Calculated properties

## KO3Os [R-3]
r2SCAN meta-GGA results
calculated density: 6.21 g/cm³
ΔE vs. competing phases: 74 meV per atom
atomization energy per atom: 4.90 eV atom⁻¹